DFT results

Mg4TeS2Se (Pmm2); r²SCAN; volumetric mass density 2.934 g/cm3; nearest-neighbor distance averaged over all atoms 2.528 Å; a 4.205 Å; unit-cell parameter b 8.426 Å; cell parameter along the c axis 5.877 Å; mean nearest-neighbour (NN) distance of sulfur for a coordination number of 4 2.489 Å
monoclinic Bi4SSeTe4 (Pm); rVV10; enthalpy of formation -0.27 eV atom⁻¹